Calculated properties

formula  symmetry  method  total density of states (TDOS) at E_F [per eV per atom]  unenhanced Sommerfeld coefficient γ [mJ/(mol K²)]
Y4Mg3Fe  P4/mmm  r²SCAN  0.90  17.04
cubic HfFeCoGa  F-43m  r²SCAN  0.46  4.36